Simulation summary

When the complex formed by a substitutional La impurity at the Hf site and an O vacancy in ferroelectric orthorhombic hafnium dioxide (charge 0, spin 1/2, on the O site with 3 Hf at a mean 2.10 Å, about C1 symmetry, nucleus: Hf with 7 O at 2.02 to 2.26 Å, 3.5 Å from the atom with the most spin) is calculated with HSE06 (remark: hardly checked against measurements for such a metal; the electron may be partly the host's own; the orbital term is left out, and may be large; the isotropic part lacks core polarization), the smallest-magnitude principal value of the ¹⁷⁷Hf hyperfine tensor is 20.9 MHz, the principal component of A(¹⁷⁷Hf) with the second-largest magnitude is 21.7 MHz and the largest-magnitude principal value of the ¹⁷⁷Hf hyperfine tensor is 23.5 MHz.
When an O atom (bonded to 3 In and 1 Zn at 1.95 to 2.23 Å) in amorphous In-Zn oxide (In:Zn = 5:1) (defect-free, quenched sample 4) is calculated with HSE06 on r²SCAN geometries (remark: such values missed their lab check; a learned potential made the glass), the ¹⁷O NMR quadrupolar coupling parameter C_Q is 2.77 MHz.
When a substitutional As impurity at the O site in wurtzite beryllia (charge 0, 1 unpaired e⁻, defect conc. 1E20/cm³, temp. 300 K, BTE-RTA) is calculated with PBEsol (partly with r²SCAN force constants) + T-matrix and Boltzmann transport (remark: the same calculation in r2SCAN missed its lab check; leaves out scattering by the defect's spin or reorientation; from a small supercell, whose images affect the defect strongly; rough, as an atom is too loosely held to be harmonic), the phonon frequency f_50 at 50% of the accumulated κ_ph is 11 THz and the phonon mean free path at 50% cumulative thermal conductivity is 27 nm.
We ran r²SCAN+rVV10 on the reaction O-H* + Ta(OMe)5 → O-Ta(OMe)4* + MeOH (first ligand exchange) on α-cristobalite SiO2(101) with 4.9 single silanols per nm² (1.63 nm² cell) (remark: charges from the smooth valence density) and found that its Bader partial charge q of the Ta reaction center in the transition state is 2.94 e.
We ran HSE06 ΔSCF on r²SCAN geometries on an In atom (with a share of the trapped electrons; neighbours O at 2.10, 2.19, 2.25 and 2.30 Å; nearest metal Ga at 2.67 Å; 1.52 Å from the defect) at an O vacancy with one H 3.5 Å away (charge -1; as H on metal; the missing O was bonded to 1 In and 2 Ga; the metals nearest to the vacant site are In at 1.5 Å, Ga at 1.7 Å, In at 2.6 Å, Ga at 2.9 Å and Ga at 3.2 Å) in amorphous mixed oxide of indium, gallium and zinc in the atomic proportions 1:2:1 (remark: not checked against measurements; a learned potential made the glass; metals trap two of the electrons, and in HSE06 such forms are almost never as stable as charge +1; without the cell's charged background, about 0.2 eV higher per unit of positive charge) and found that its E_B(In 3d) − ⟨E_B(In 3d, defect-free film)⟩ is -0.92 eV.
When the recoil ejection of GeF from the surface of initially clean asymmetric-dimer Ge(100)-p(2×2) with F added to a coverage of 3.1 × 10¹⁴ atoms/cm² (single 5.666 eV recoil event, entire GeF fragment knocked perpendicularly away from the surface, initially held by 3 Ge–Ge bonds with its Ge atom 1.67 Å lower than the highest atom, lateral cell area 1.28 nm², 0 K) is calculated with r²SCAN molecular dynamics, the maximum attractive force on the departing GeF is 3.23 eV/Å, the upward displacement of the GeF at maximum restoring force is 0.97 Å, the ejection angle from the surface normal as the GeF clears the surface is 18 degrees, the tangential translational energy of the GeF fragment as it breaks free of the surface is 0.05 eV, the rotation-vibration kinetic energy of the GeF fragment as it breaks free of the surface is 0.12 eV and the kinetic energy E_k of the slab as the GeF comes free of the surface is 0.34 eV.
When an O atom (neighbours Zn at 1.87 Å (which has 4 O), Zn at 1.97 Å (4 O), In at 2.03 Å (5 O); 3.18 Å from the defect) at an O vacancy (charge +2; the missing O was bonded to 2 In and 2 Zn; nearest metals In at 2.0 Å, In at 2.2 Å, Zn at 2.7 Å, Zn at 3.2 Å and Zn at 3.7 Å) in amorphous In-Ga-Zn oxide (In:Ga:Zn = 1:3:2) (1 eV broadening, energy scale calibrated to ZnO's measured peak) is calculated with LAK with a full core hole on r²SCAN geometries (remark: not checked against measurements; a learned potential made the glass), the σ_peak (O K-edge absorption, 1st of 4 peaks) is 0.93 Mb, the O K-edge XAS intensity at the top of peak 2 of 4 (as a cross section) is 0.80 Mb, the photoabsorption cross-section σ at the 3rd of 4 O K-edge peaks is 0.38 Mb and the O K-edge absorption cross section at the 4th of 4 peaks is 0.40 Mb.
When rutile GeO2 (P42/mnm) doped with Sb on 6.25% of the Ge sites (2.2×10²¹ cm⁻³) (regularly spaced neutral dopants, constrained to the pristine r2SCAN cell, no SO coupling) is calculated with HSE06 on r²SCAN geometries (remark: not checked against measurements), the penetration of the Fermi level into the conduction band of the impurity-free host with as many electrons in a uniform positive background is 1.657 eV.
When the reaction Al(CH3)2Cl* → Al(CH3)Cl* + CH3* on Al-terminated Al3Ti(110) precovered with 8.6 Br per nm² (1.4 nm² cell) is calculated with harmonic transition-state theory on r²SCAN+rVV10//rev-vdW-DF2 (remark: the same calculation in rev-vdW-DF2 missed its lab check on clean surfaces' barriers; the surface itself rearranges; the layer rearranges into a lower form than its reference; the layer has a lower arrangement that the search missed; counts from the reactant's rearranged layer; the top may be too high, as its layer is in a higher form than the reactant's; may include a further rebuilding of the surface; a lower path, on which other bonds change too, may exist; only an estimate, as no saddle converged; may be too fast, as any rise to the separated fragments isn't counted), the log10(k_f/s⁻¹) at 200 °C is -33.5, the log10(k_f/s⁻¹) at 300 °C is -25.7 and the log10(k_f/s⁻¹) at 400 °C is -20.2.
When the complex formed by a substitutional Y impurity at the Al site and a N interstitial in wurtzite aluminium nitride (charge 0, spin 1/2, about Cs symmetry, nucleus: N with 4 Al at 1.88 to 1.91 Å, 2.79 Å from the atom with the most spin, mean of 2 alike) is calculated with PBEsol on HSE06 geometries, the isotropic hyperfine parameter A_iso of ¹⁴N is 5.11 MHz, the ¹⁴N dipolar HFCC A_dip (A∥ = A_iso + 2A_dip) is 1.77 MHz, the ¹⁴N NQCC is 0.37 MHz and the N↑ − N↓ in the atom's Voronoi cell is 0.033 electrons.
We ran LDA on Hf0.5Zr0.5O2:Y (Pca2₁, 12.5% cation-site substitution, 3.12% of O sites vacant for charge balance) (in-plane cell vectors of the polar phase's (111) plane scaled by 0% biaxial strain, own orientation of lowest energy, one special quasi-random Hf14Zr14Y4O62 cell) (remark: not checked against measurements) and found that its smallest of the three pseudocubic lattice parameters is 5.042 Å, its intermediate pseudocubic lattice parameter is 5.085 Å and its pseudocubic long-axis length is 5.188 Å.
When a Zn atom (neighbours O at 1.97, 2.00 and 2.08 Å; H at 1.66 Å; nearest metal Zn at 3.00 Å; 1.66 Å from the defect) at an O vacancy holding one H (charge -1; as H on metal; the missing O was bonded to 1 In, 1 Ga and 2 Zn; nearest metals Ga at 1.5 Å, Zn at 1.9 Å, In at 2.0 Å, Zn at 2.7 Å and Zn at 2.8 Å) in amorphous mixed oxide of indium, gallium and zinc in the atomic proportions 5:1:6 is calculated with r²SCAN ΔSCF (remark: not checked against measurements; a learned potential made the glass; it may ionize in a larger cell; metals trap two of the electrons, and in HSE06 such forms are almost never as stable as charge +1; without the cell's charged background, about 0.2 eV higher per unit of positive charge), the E_B(Zn 2p) − ⟨E_B(Zn 2p, defect-free film)⟩ is 0.10 eV.
When the reaction Cu(dmap)2* + H* → Cu(dmap)* + Hdmap* on Al/Cu-terminated θ-CuAl2(101) (Hdmap: 1-dimethylamino-2-propanol, dmap: 1-dimethylamino-2-propoxide) is calculated with harmonic transition-state theory on RPBE//rev-vdW-DF2 (remark: the barrier may be far too high, as the path may not begin at the reactant's lowest pose; only an estimate, as no saddle converged), the 300 °C reverse rate constant per site at unit coverages, log10(k/s⁻¹) is 5.5.
When the ligand transfer F* + SiCl3(CH3) → Cl* + SiFCl2(CH3), which hands Cl to a top In atom (originally bonded to 3 O and 3 F) on fluorinated bixbyite In2O3(111), with 3.4 F per nm² (1.78 nm² cell) is calculated with r²SCAN+rVV10 (remark: this method missed its lab check on barriers), the E_TS − E_separated reactants is 0.27 eV and the reverse activation barrier relative to the adsorbed products is 1.83 eV.
When the gas-phase ion-pair formation e⁻ + CoCp(PMe3) → CoCp⁻ + PMe3⁺ + e⁻ is calculated with ωB97M-V//ωB97X-D3(BJ) (remark: not checked against measurements; a structure keeps a stray imaginary mode), the thermochemical threshold E_th(0 K) is 9.00 eV.
When the acidic hydrolysis of GeF3-OSiH3 (model cluster for the oxide of SiGe) at its Ge–O bond using H3O⁺ in aqueous medium (explicit solvation by 3 further H2O, 1 mol dm⁻³ etchant, by an associative mechanism) is calculated with ωB97M-V/C-PCM//B3LYP-D4 (remark: this method missed its lab check; in ωB97M-V/SMD it lies below a neighboring minimum, so is no barrier from that side), the Gibbs free energy change at 25 °C from the separated reactants to transition state 4 (H-transfer step) is 6.0 kJ/mol.